First-principles data

Calculations on the 119Sn Mössbauer spectrum of Au1 Nd1 Sn1 [P63/mmc] with r2SCAN yield an isomer shift against CaSnO3 or SnO2 (Sn) of 1.66 mm/s, a quadrupole splitting (Sn) of 0.44 mm/s, a field gradient Vzz (Sn) of -5.25 ×10²¹ V/m² and a field gradient's asymmetry (Sn) of 0.00.
With r2SCAN, we obtain for LaRhAl4 [Pmma] an elastic constant (C11) of 154 GPa, an elastic constant (C12) of 66.1 GPa, an elastic constant (C13) of 54.2 GPa, an elastic constant (C22) of 188 GPa, an elastic constant (C23) of 54.9 GPa and an elastic constant (C33) of 157 GPa.
With r2SCAN, we obtain for Li4 O6 Pt1 Rh1 [C2] a sizes of spin moments (with spin-orbit coupling, Rh) of 0.47 μB.
Calculations on Ba3 O9 Sb2 Sn1 [P-3m1] with r2SCAN yield a states at the Fermi level per eV per atom of its element (Ba 5d) of 0.002, a states at the Fermi level per eV per atom of its element (Sn 5s) of 0.062, a states at the Fermi level per eV per atom of its element (Sn 5p) of 0.029, a states at the Fermi level per eV per atom of its element (Sb 5s) of 0.18, a states at the Fermi level per eV per atom of its element (Sb 5p) of 0.037 and a states at the Fermi level per eV per atom of its element (O 2p) of 0.050.
Calculations on Cd2 Eu1 Sb2 [P-3m1] with r2SCAN+rVV10 yield a site moments (Eu) of 6.90 μB.
Calculations on Co1 F4 Li2 [C2/m] with HSE06 yield a sizes of the largest moments within atomic spheres (Co) of 2.63 μB.
With r2SCAN+rVV10, we obtain for C24H22Br6N4O2Pt [P-1] an elastic constant (C44) of 9.7 GPa, an elastic constant (C55) of 10.4 GPa, an elastic constant (C66) of 6.0 GPa, an elastic constant (C14) of -2.5 GPa, an elastic constant (C15) of 0.5 GPa and an elastic constant (C16) of 0.8 GPa.
With r2SCAN, we obtain for Bi2 Pd6 Si1 [Immm] a mean interband ε2 from 800 to 2500 nm of 40.
Calculations on Ag1 Ni2 O4 [R-3m] with r2SCAN+U yield a net moment of 0.14 μB per atom.
With r2SCAN, we obtain for Cu1 Si1 Tb1 [P63/mmc] a unscreened plasma energy of free electrons of 2.89 eV, a least unscreened plasma energy over polarisations of 2.00 eV, a lowest plasmon of 15.16 eV, a plasmonic quality −ε1/ε2 at 633 nm of 0.57, a sunlight absorbed by an opaque piece of 46 % and a daylight through a 10 nm film of 45 %.
Calculations on Fr3 H7 W1 [Fmm2] with r2SCAN yield a distance to the next valence band of its spin of 0.00 eV.
Calculations on HgSe [Pnma] with r2SCAN+rVV10 yield a hole density of states mass of 0.64 m_e, an effective density of valence states at 300 K of 1.3e+19 per cm³ and a distance to the next valence band of 0.04 eV.